We ran r2SCAN on monoclinic Zr5Ge3Te [P2_1/c, monoclinic] and found that its calculated density is 7.27 g cm⁻³, its energy relative to competing phases is 15 meV per atom, its E_coh per atom is 5.63 eV atom⁻¹ and its DOS(EF) is 0.46 per eV per atom.

When orthorhombic Sb2TeSe2 [Pnma, orthorhombic] is calculated with r2SCAN+rVV10, the calculated density is 5.97 g cm⁻³ and the E_coh per atom is 2.90 eV atom⁻¹.